Calculated properties

formula  symmetry  method  remark  energy relative to the composition-weighted average of Mo₂P and Mo₂C in their I4/mcm forms [meV/atom]
C₃Mo₈P  No. 89  HSE06  doubtful: the cell and its end members may not have kept one structure  56.48